First-principles data

Compound, Case, Theory, Remark, Harmonic normal-mode frequency [1/cm]
α-cristobalite SiO2(101) with 4.9 single silanols per nm², "band of the Hf-O stretch of O bonded to Hf and Mg (mixed with the Mg-O stretch of O bonded to Hf and Mg; one mode per cell) at the reacting site after the step Mg-O-H* + HfCl4 → Mg-O-HfCl3* + HCl (earlier: MgCp2 binds at O-H and loses Cp as CpH, then H2O replaces the grafted group's Cp with OH, releasing CpH), 1.6 nm² cell", DFT (PBEsol), such values missed their lab check in r2SCAN+rVV10; the product may have lower forms, 916